Formula & System & Method & Remark & Anharmonic frequency (Morse estimate) [cm⁻¹] \\
\hline
hydroxylated (101) face of α-cristobalite SiO$_2$ with 4.9 OH nm⁻² present as single silanols & band of the O-H stretch of weakly hydrogen-bonded OH bonded to Si (the 3rd highest in wavenumber of 3 such; one mode per cell) at the reacting site after the step Hf-O-H* + TiCl4 → Hf-O-TiCl3* + HCl (earlier: HfCl4 binds at O-H and loses Cl as HCl, then H2O replaces the grafted group's Cl with OH, releasing HCl (three times)), slab model with a cell area of 1.6 nm² & r2SCAN+rVV10 & such values missed their lab check in r2SCAN+rVV10; the product may have lower forms; rough for a hydrogen-bonded group & 3401 \\